PET-MAD-S 1.6 (machine-learned potential) gives MgC2 [P42/mnm] (+0.75% biaxial strain in the (110) plane) an energy relative to the unstrained cell of 0.906 meV/atom and a mean in-plane stress, positive in tension of 1.467 GPa.

r²SCAN+SOC predicts that Cs2NaZnF6 (cesium sodium zinc fluoride) [Fm-3m] (under biaxial strain of -0.5% in the (111) plane) has an energy relative to the unstrained cell of 0.198 meV/atom and a mean in-plane stress, positive in tension of -0.425 GPa.

MACE-MPA-0 (machine-learned potential) gives Mg2NiGaO6 (magnesium nickel gallium oxide) [R3] (under biaxial strain of +1% in the (0001) plane) an energy relative to the unstrained cell of 1.575 meV/atom and a mean in-plane stress, positive in tension of 2.511 GPa.

PBEsol predicts that Na3TaF8 [C2/c] (+1% biaxial strain in the (100) plane) has an energy relative to the unstrained cell of 0.174 meV/atom and a mean in-plane stress, positive in tension of 0.667 GPa.

SevenNet-l3i5+D3(BJ) (machine-learned potential) predicts that ScO2 [C2/m] (-1.2% biaxial strain in the (001) plane) has an energy relative to the unstrained cell of 2.695 meV/atom and a mean in-plane stress, positive in tension of -3.449 GPa.

PBEsol predicts that As3GaIn5Sb3 [Pmm2] (under biaxial strain of -0.75% in the (100) plane) has an energy relative to the unstrained cell of 1.045 meV/atom and a mean in-plane stress, positive in tension of -0.689 GPa.

GFN1-xTB (tight binding) predicts that Al5As5GaSb [Pmm2] ([100]–[010] shear strain: +1.5%) has an energy relative to the unstrained cell of 0.285 meV/atom and a shear stress of 0.266 GPa.

r2SCAN predicts that ordered CdSe0.8Te0.2 [R3m] (under biaxial strain of -0.5% in the (11-20) plane) has an energy relative to the unstrained cell of 0.460 meV/atom and a mean in-plane stress, positive in tension of -0.367 GPa.

PET-OMAD-S (machine-learned potential) gives LaTaO4 (lanthanum tantalum oxide) [Pbca] (under biaxial strain of -1.2% in the (001) plane) (remark: doubtful) an energy relative to the unstrained cell of 4.239 meV/atom and a mean in-plane stress, positive in tension of -4.184 GPa.

SevenNet-0 (machine-learned potential) gives IrGe (iridium germanide) [Pnma] ([100]–[001] shear strain: +5.4%) an energy relative to the unstrained cell of 6.351 meV/atom and a shear stress of 2.417 GPa.

MACE-MPA-0 (machine-learned potential) gives tetragonal zircon BiO4V (under biaxial strain of -1.6% in the (100) plane) an energy relative to the unstrained cell of 6.700 meV/atom and a mean in-plane stress, positive in tension of -4.696 GPa.

PET-OMAD-S (machine-learned potential) gives Sc5Ge3 [P63/mcm] (+1.6% uniaxial strain along [1-100]) an energy relative to the unstrained cell of 2.591 meV/atom and a uniaxial stress, positive in tension of 2.641 GPa.

MACE-MPA-0 (machine-learned potential) gives Y4SnTe4 (yttrium tin telluride) [C2/m] (under biaxial strain of -1.5% in the (100) plane) an energy relative to the unstrained cell of 3.257 meV/atom and a mean in-plane stress, positive in tension of -1.066 GPa.

PBE0-1/3 gives stannite Cu2GeSe4Zn [I-42m] (under biaxial strain of +1.5% in the (110) plane) an energy relative to the unstrained cell of 3.785 meV/atom and a mean in-plane stress, positive in tension of 1.814 GPa.

PET-OMat-S (machine-learned potential) gives N2OZr2 [I4/mmm] (+3% (100) biaxial strain, out-of-plane dimension fixed) an energy relative to the unstrained cell of 31.71 meV/atom and a mean in-plane stress, positive in tension of 8.898 GPa.

EAM (force field) predicts that WCu3 [Fm-3m] (-2.4% biaxial strain in the (001) plane) has an energy relative to the unstrained cell of 2.045 meV/atom and a mean in-plane stress, positive in tension of -1.002 GPa.